Calculated properties

Compound & Case & Method & Remark & ΔE per atom relative to bulk metal [eV] & E_bind per atom, free-atom reference (positive = stable) [eV] \\
\hline
Au_2 on clean InP(110) & lowest-energy isomer identified, without surface reaction & PBEsol & the same calculation in r2SCAN+rVV10 missed its lab check & 0.56 & 3.17 \\
Au_6 on TiN(111):F, with F in all sites of the next N layer & lowest-energy isomer identified, without surface reaction & r2SCAN+rVV10 & this method missed its lab check; a larger cell may hold a lower, longer shape; an idealized termination & 1.50 & 2.32 \\